DFT results

When the electron-induced dipolar dissociation of gaseous HN3 into N2⁺ and NH⁻ (parent molecule: hydrazoic acid) is calculated with B2GP-PLYP-D3(BJ)//ωB97X-D3(BJ) (remark: not checked against measurements), the thermochemical reaction threshold ΔE(0 K) is 16.01 eV.

We ran PBE0-D3(BJ)//ωB97X-D3(BJ) on the H-loss channel forming TaO2⁻ in DEA to gaseous TaO2H (remark: not checked against measurements) and found that its thermochemical reaction threshold ΔE(0 K) is 0.83 eV.

When the gas-phase dissociative ionization e⁻ + SiF(NH2)2 → SiF(NH2)⁺ + NH2 + 2 e⁻ is calculated with ωB97M-V//ωB97X-D3(BJ) (remark: not checked against measurements), the thermochemical reaction threshold ΔE(0 K) is 11.71 eV.

We ran PBE0-D3(BJ)//ωB97X-D3(BJ) on the gas-phase dissociative ionization e⁻ + C2H3F → CH2=CF + H⁺ + 2 e⁻ (parent molecule: fluoroethylene) and found that its thermochemical reaction threshold ΔE(0 K) is 18.25 eV.

When gas-phase dissociative attachment (e + VO(OH)3 → OH + VO(OH)2⁻) is calculated with r²SCAN-D4//ωB97X-D3(BJ) (remark: not checked against measurements), the thermochemical reaction threshold ΔE(0 K) is 3.29 eV.

We ran CCSD(T)//ωB97X-D3(BJ) on dissociative electron attachment to gas-phase PH2(SiH3) forming SiH3⁻ and PH2 (remark: not checked against measurements) and found that its thermochemical reaction threshold ΔE(0 K) is 1.61 eV.

When the gas-phase dissociative ionization e⁻ + AsH(vinyl) → As(vinyl) + H⁺ + 2 e⁻ is calculated with r²SCAN-D4//ωB97X-D3(BJ) (remark: not checked against measurements), the thermochemical reaction threshold ΔE(0 K) is 16.51 eV.

We ran r²SCAN-D4//ωB97X-D3(BJ) on dissociative electron attachment to gas-phase AlF3(THF) yielding F and AlF2(THF)⁻ as a loosely bound ion–neutral complex (thf: tetrahydrofuran) (remark: not checked against measurements) and found that its thermochemical reaction threshold ΔE(0 K) is 6.04 eV.